Computed values

monoclinic Au2GeP3 (P2/c); r2SCAN meta-GGA; theoretical Eg 0.00 eV